Simulation summary

BaTb2PdO5 (space group P4/mbm, tetragonal), neutral Pd on the Ba site, 36-site supercell
functional: DFT-PBEsol
total magnetization of the cell: 50 Bohr magnetons
max. atomic spin moment m_s: 5.914 Bohr magnetons